Compound, System, Theory, Remark, Result
a-CaMgSi2O6, "reaction Mg-O + H2O → Mg-OH + H-O of one molecule with one Mg-O bond, at one 2.01 Å bond picked as typical, with the attacked Mg bonded to 6 O, and the leaving O to 1 Si, 2 Mg and 1 Ca at angles of 100°, 110° and 126° to the bond", PBE0-D3(BJ) on r2SCAN+rVV10 geometries, "barely checked against measurements; a learned potential made the glass; other bonds change too; probably about 0.2 eV too low, to judge by coupled cluster on molecules; the search is unsure in glasses with a metal; the attacked bond doesn't fully break", transition state energy ETS (referenced to the free gas and pristine glass) 1.07 eV
pristine Ru(0001), "reaction MoO2Cl2 → MoO2Cl* + Cl* at a full inhibitor layer of (dimethylamino)trimethylsilane (bound by SiMe3(NMe2) → SiC5H14N* + ½ H2; 1.9 per nm²), slab cell with a surface area of 1.57 nm²", rev-vdW-DF2//r2SCAN+rVV10, "not checked against measurements; a lower path may exist; the inhibitors move aside, over an unknown barrier; the top may be a constrained point on the way into the layer", ETS relative to the separated reactants -0.40 eV